DFT results

* Cu4 Si2 Zr3 in P6̄2m, #189, start: r²SCAN: G₀W₀@r2SCAN G0W0 quasiparticle weight at the Fermi level (r2SCAN starting point) 0.71, reduction in band dispersion at E_F by G₀W₀ corrections to r²SCAN 2 %, occupied quasiparticle bandwidth from one-shot GW on r2SCAN 7.19 eV
* Na1 Rb1 Te1 in P4/nmm, #129: HSE06+D3 ΔE_f -1.2 eV/atom
* RhO₂ (rhodium(IV) oxide) in Pa3̄, #205: r2SCAN meta-GGA total magnetic moment per atom 0.3 μB per atom
* HfO₂ (hafnium dioxide) in Pbcn, #60, (111) face: r2SCAN meta-GGA ionisation energy 7.0 eV
* Bi1 Sc1 Zr1 in I4/mmm, #139: r2SCAN+rVV10 ΔE_f -0.6 eV/atom
* Na7 Tl1 in Fm3̄m, #225: r2SCAN meta-GGA shear modulus μ 4 GPa, tensile modulus 10 GPa
* Mg2CoNb2O8 in C2/c: r2SCAN+U (remark: the magnetic order is undecided) total magnetic moment per atom 0.2 μB per atom
* Mg2 Te3 Zn1 in Cc, #9: HSE06 hybrid DFT calculated band gap 2.9 eV